Calculated properties

EAM (force field) gives γ-TiAl (space group P4/mmm) a mixing enthalpy (reference states: Al and Ti, both in space group Fm3̄m) of -409.3 meV/atom. EAM (force field) gives L12 Ti₃Al (space group Pm3̄m) a mixing enthalpy (reference states: Al and Ti, both in space group Fm3̄m) of -296.1 meV/atom.